Calculated properties

At the AM05 level, Ni4InSn2Sb [Pmm2] shows a DOS within ~0.2 eV of EF of 0.512 states/eV per atom.
At the TM level, CoMo2Si2 [No. 12] (on the lattice of CoTi2Si2) shows a DOS within ~0.2 eV of EF of 0.868 states/eV per atom.